{"formula": "CuAuSn8", "sg": "C222", "xc": "WC", "enthalpy of formation [eV per atom]": -0.06}